single W atom on free-standing ML 1H-MoTe2 with one empty Te column
functional: r2SCAN+rVV10
remark: this method missed its lab check; the top is a crossing of two electronic states
transition-state energy for penetration relative to the free atom: -5.11 eV
E_f of the penetration transition state (μ_W = bulk W): 3.24 eV
relative energy of the pass-through transition state (zero: adatom on pristine sheet): -3.47 eV